DFT results

With PBEsol, we obtain for a neutral Hf vacancy (site 2 of 2) in Hf3ZrO8 (P-4m2) (48-atom cell) a mean radial shift ⟨Δr⟩ of the defect's first neighbours (negative if inward) of 0.091 Å and a maximum host-atom displacement Δr$_{max}$ of 0.181 Å.
Calculations on SnHfO$_{3}$ (R$\bar{3}$, No. 148) with LDA yield a m$_{e}$* of 0.98 mₑ.
Calculations on a (11$\bar{2}$0) slab of γ-MoC (8.8 Å slab) with LDA yield a DOS near E$_{F}$ (about ±0.2 eV) of 0.449 states/eV per atom.
Calculations on a nanosheet of ordered MoSe$_{1.5}$Te$_{0.5}$ with GLLB-SC yield a m$_{e}$* of 0.54 mₑ.
With LDA, we obtain for a sheet of BiAsSe2Te (R3m) (2 layers) (remark: doubtful) an electron affinity χ of 5.28 eV.
With PBE, we obtain for a (010) slab of MoGeSi (P2$_{1}$/m, No. 11) (6.8 Å slab) an avg. NN distance r$_{NN}$ of 2.513 Å, a film thickness (nucleus to nucleus) of 5.517 Å and a smallest interatomic separation of 2.430 Å.
Calculations on Ba2RuSnO6 (#123) with PBEsol yield a lattice parameter a of 4.012 Å and a cell parameter along the c axis of 8.234 Å.
Calculations on a (11$\bar{2}$0) slab of NaBiSSe (R3m, No. 160) (6.1 Å slab) with PBE yield an electron affinity χ of 3.90 eV.
Calculations on a sheet of ZrTiHf4S12 with PBEsol yield an avg. NN distance r$_{NN}$ of 2.488 Å, a separation of the outermost nuclei along the surface normal of 2.920 Å, a lattice parameter a of 7.141 Å, a unit-cell edge length b of 9.417 Å, a mean nearest-neighbour (NN) distance of zirconium for a coordination number of 6 of 2.542 Å and a mean nearest-neighbour (NN) distance of titanium for a coordination number of 6 of 2.438 Å.
Calculations on a neutral missing oxygen atom (site 2 of 8) in ordered MgGa$_{0.5}$Al$_{1.5}$O$_{4}$ (Cm, No. 8) (periodic cell with 28 atoms) with PBE0@PBE yield a calculated largest eigenvalue gap in the neighborhood of the Fermi level of 4.489 eV and a calculated energy of the lowest unoccupied state relative to the highest occupied state of 4.489 eV.
With HSEsol, we obtain for Ta3NbO10 (Pm) a calculated bandgap of 4.21 eV.
Calculations on molybdenum incorporated on the niobium sublattice in BiNbO$_{4}$ (P2/c, No. 13) (on 1 of 4 sublattice sites) with PBE yield a calculated largest eigenvalue gap in the neighborhood of the Fermi level of 1.382 eV and a calculated energy of the lowest unoccupied state relative to the highest occupied state of 0.127 eV. When undoped BiNbO4 (phase not stated) is measured, the band gap is 2.6 eV.